Computed values

formula & symmetry & case & method & result & experimental value \\
\hline
cubic barium metatitanate & Pm-3m, no. 221 & at 1.5 GPa & DFT-PBEsol & electron band mass 0.56 m_e & BaTiO3 (P4mm): electron mass = 6.5 m_e (n-type) \\
Ga3AlP4 & Cm & +3% biaxial strain in the (001) plane & LDA+SOC & calculated bandgap 0.98 eV & - \\